Simulation summary

When RuCo₃Sc₄ in No. 123 is calculated with r²SCAN, the E_form is -0.37 eV/atom.
We ran r²SCAN on the GaNi₃Nb₂ (112̄0) surface in No. 194 and found that its surface energy γ is 2.35 J/m².